Q: What does r2SCAN+rVV10 give for Ba2Sb2S5 (space group Ima2)?
A: The c-axis electron effective mass is 0.29 m_e, the electron effective mass along [010] is 0.44 m_e and the electron mass parallel to the a-axis is 0.77 m_e.

Task: estimate the r2SCAN+rVV10 result for C16H26N2S2 (space group P-1).
Answer: electric field gradient Vzz at N -12.3 ×10²¹ V/m², (Vxx − Vyy)/Vzz at the N site 0.04, unsigned quadrupole coupling constant (QCC) of N 6.10 MHz, highest-frequency N NQR line 4.63 MHz, electric field gradient Vzz at S 17.7 ×10²¹ V/m² and (Vxx − Vyy)/Vzz at the S site 0.81

Q: What does r2SCAN give for rhombohedral BiScO3 (space group R-3, No. 148)?
A: The formation energy per atom is -2.5 eV atom⁻¹.

Q: What does r2SCAN give for ScZrRhAu (space group P4mm)?
A: The Sc 3d PDOS at EF (states/eV/Sc atom) is 0.61, the Zr 4d PDOS at EF (states/eV/Zr atom) is 1.54, the Rh 4d PDOS at EF (states/eV/Rh atom) is 0.47 and the Au 5d PDOS at EF (states/eV/Au atom) is 0.12.

Task: estimate the r2SCAN+rVV10 result for triclinic C13H11ClN2O2 (space group P-1, No. 2).
Answer: hull distance 221 meV per atom, cohesive energy 5.11 eV atom⁻¹ and crystal density 1.57 g/cc

Q: What does r2SCAN give for monoclinic AgPdP2O7 (space group C2, No. 5)?
A: The first-neighbor distance r(P–O) is 1.50 Å, the first-neighbor distance r(Pd–O) is 2.12 Å and the first-neighbor distance r(Ag–O) is 2.20 Å.

Q: What does r2SCAN give for hexagonal Zr3Ti2Ir3 (space group P6_3/mcm, No. 193)?
A: The calculated fundamental gap including spin–orbit effects is 0.00 eV.

Q: What does HSE06 give for orthorhombic RaSi6ON8 (space group Imm2, No. 44)?
A: The calculated band-gap energy is 5.7 eV.

Task: estimate the HSE06 result for cubic NaLi3Pa4O12 (space group Im-3, No. 204).
Answer: calculated band-gap energy 5.0 eV

Task: estimate the HSE06 result for KAg2NpCl8 (space group P-1).
Answer: calculated band-gap energy 0.2 eV

Task: estimate the r2SCAN result for V2Pd8Ge (space group Immm).
Answer: electric field gradient Vzz at V -1.74 ×10²¹ V/m², (Vxx − Vyy)/Vzz at the V site 0.47, unsigned quadrupole coupling constant (QCC) of V 2.19 MHz, highest-frequency V NQR line 0.459 MHz, electric field gradient Vzz at Ge 7.59 ×10²¹ V/m² and (Vxx − Vyy)/Vzz at the Ge site 0.61

Q: What does r2SCAN give for monoclinic MnPt4 (space group C2/m, No. 12)?
A: The Mn-projected spin moment magnitude from a calculation with spin-orbit coupling is 4.06 μB.

Task: estimate the r2SCAN result for tetragonal Ti2Pt2Au (space group P4/mbm, No. 127).
Answer: real part ε1 of the complex permittivity for 633 nm light 0.69 and imaginary part of the dielectric constant at a wavelength of 633 nm 22

Q: What does r2SCAN+U give for monoclinic TlMnF4 (space group C2/c, No. 15)?
A: The Tl 6s PDOS per atom integrated over occupied states is 1.8, the mean energy of the filled thallium 6s states measured from the valence band edge is -2.36 eV, the Tl 6p PDOS per atom integrated over occupied states is 0.4, the mean energy of the filled thallium 6p states measured from the valence band edge is -3.70 eV, the Mn 3d PDOS per atom integrated over occupied states is 4.8 and the mean energy of the filled manganese 3d states measured from the valence band edge is -3.60 eV.

Task: estimate the r2SCAN+U result for tetragonal Ba2NiO4 (space group I4/mmm, No. 139).
Answer: stiffness matrix element C11 170 GPa, stiffness matrix element C12 70.6 GPa, stiffness matrix element C13 51.0 GPa, stiffness matrix element C33 165 GPa, stiffness matrix element C44 34.2 GPa and stiffness matrix element C66 64.2 GPa

Q: What does r2SCAN give for MgMn5P3 (space group Cmcm)?
A: The first-neighbor distance r(Mn–P) is 2.32 Å, the Mn–Mn nearest-neighbor distance is 2.52 Å and the first-neighbor distance r(Mg–P) is 2.78 Å.

Q: What does r2SCAN give for monoclinic Ba2Ga5Sn3 (space group C2/c, No. 15)?
A: The stiffness matrix element C11 is 68.6 GPa, the stiffness matrix element C12 is 28.6 GPa, the stiffness matrix element C13 is 50.8 GPa, the stiffness matrix element C22 is 85.6 GPa, the stiffness matrix element C23 is 22.8 GPa and the stiffness matrix element C33 is 71.3 GPa.

Q: What does r2SCAN give for Ti2PdPt (space group Cmmm)?
A: The incompressibility is 188 GPa.

Task: estimate the r2SCAN + spin-orbit coupling result for orthorhombic V2Fe2Co (space group Cmc2_1, No. 36).
Answer: m_orb(Co) for M ∥ b 0.056 μB and m_orb(Co) for M ∥ a 0.047 μB

Q: What does r2SCAN+rVV10 give for C24H22Mn3N28 (space group C2)?
A: The depth of the other spin channel's band edge below the valence band maximum is 0.41 eV and the width of the fully spin-polarized energy window above the CBM is 0.04 eV.

Q: What does r2SCAN give for RbNiUS4 (space group P21/m)?
A: The unsigned quadrupole coupling constant (QCC) of Ni is 24.5 MHz and the highest-frequency Ni NQR line is 12.9 MHz.

Task: estimate the r2SCAN+rVV10 result for monoclinic Y6Sb3As2Se (space group C2/m, No. 12).
Answer: resistivity–mean free path product along the worst axis 43.7 ×10⁻¹⁶ Ω m²

Task: estimate the r2SCAN result for tetragonal Mg2Rh5AlSi2 (space group P4/mbm, No. 127).
Answer: σ_abs/V for a small spherical nanoparticle in water at λ = 400–700 nm 20 μm²/μm³ and σ_abs/V for a small spherical nanoparticle in water at λ = 700–1350 nm 5.4 μm²/μm³

Task: estimate the HSE06 result for monoclinic CeDyHo2N4 (space group P2/m, No. 10) (remark: 4f levels left out).
Answer: calculated band-gap energy 0.0 eV